CaPb [P4/mmm, no. 123]
functional: r²SCAN+SOC
remark: doubtful: it includes the strain energy of another functional's geometry
formation enthalpy: -0.7 eV/atom
expt.: formation enthalpy -28.6 kcal/mol (298 K)

RhCo [C2/m, no. 12]
functional: MACE-MPA-0 (machine-learned potential)
formation enthalpy: 0.1 eV/atom

VRh$_4$Pt$_4$ [I4/mmm, no. 139]
functional: HSE
remark: doubtful: it includes the strain energy of another functional's geometry
formation enthalpy: -0.4 eV/atom

Li2MgCoF6 [R3]
functional: r²SCAN
formation enthalpy: -3.1 eV/atom

Ti5Mn3In [Imm2]
functional: MACE-MPA-0 (machine-learned potential)
formation enthalpy: -0.2 eV/atom

Hf$_2$ZrPd$_4$As$_4$ [I-42m, no. 121]
functional: MACE-MPA-0+D3(BJ) (machine-learned potential)
formation enthalpy: -0.7 eV/atom

Ba$_2$PtSi [Amm2, no. 38]
functional: r²SCAN
formation enthalpy: -0.8 eV/atom

WMoS2Te2 [P-3m1]
functional: r²SCAN+rVV10
formation enthalpy: -0.6 eV/atom